DFT results

Task: estimate the LDA result for V_Al× (next to 8 Al, 1 Ca and 5 Ni) in orthorhombic Al₇Ni₅Ca [Imm2, orthorhombic] (26-atom cell, chemical potentials of the pure elements) (remark: doubtful: it includes the strain energy of another functional's geometry).
Answer: defect formation energy 2.45 eV